| Formula | Symmetry | Method | Result |
|---|---|---|---|
| Na₂MnGaF₈ | #65 | r2SCAN+U | nearest neighbours (Mn–F) 1.81 Å; nearest neighbours (Ga–F) 1.82 Å; nearest neighbours (Na–F) 2.20 Å |
| KTlPb₂Cl₆ | #146 | r2SCAN+rVV10 | nearest neighbours (Pb–Cl) 2.82 Å; nearest neighbours (K–Cl) 3.10 Å; nearest neighbours (Tl–Cl) 3.18 Å |
| Co₂FeF₆ | #12 | r2SCAN+U | nearest neighbours (Co–F) 2.03 Å; nearest neighbours (Fe–F) 2.04 Å |
| Mg₃Pt₂Ga₄ | #12 | r2SCAN | nearest neighbours (Pt–Ga) 2.51 Å; nearest neighbours (Mg–Ga) 2.76 Å |
| LaRh₃BAs | #63 | r2SCAN | nearest neighbours (Rh–B) 2.05 Å; nearest neighbours (Rh–As) 2.38 Å; nearest neighbours (La–Rh) 2.94 Å |
| Y6Rh2In | Immm | r2SCAN | nearest neighbours (Rh–Rh) 2.66 Å; nearest neighbours (Y–Rh) 2.73 Å; nearest neighbours (Y–In) 3.13 Å |
| NaTbSnCl6 | P-31c | r2SCAN+rVV10 | nearest neighbours (Tb–Cl) 2.65 Å; nearest neighbours (Na–Cl) 2.75 Å; nearest neighbours (Sn–Cl) 2.84 Å |
| CaPb₂As₂O₆ | #12 | r2SCAN | nearest neighbours (As–O) 1.71 Å; nearest neighbours (Ca–O) 2.36 Å; nearest neighbours (Pb–O) 2.42 Å |